Simulation summary

| Crystal | System | Method | Remark | r(projectile–nearest atom) at t = 35.8 fs [Å] | r(projectile–nearest atom) at t = 48.7 fs [Å] | r(projectile–nearest atom) at t = 87.3 fs [Å] | r(projectile–nearest atom) at t = 103.9 fs [Å] | r(projectile–nearest atom) at t = 120.1 fs [Å] | r(projectile–nearest atom) at t = 152.6 fs [Å] |
|---|---|---|---|---|---|---|---|---|---|
| clean Cu(100) | one impact of a neutral 25 eV Ar atom, projectile launched perpendicular to the surface, aimed to miss one top-layer copper atom by 0.95 Å and another by 1.75 Å, 0 K target, depths taken from the highest host atom, negative above it | r2SCAN molecular dynamics | one trajectory, not a mean | 1.75 | 1.90 | 2.58 | 2.98 | 3.39 | 4.35 |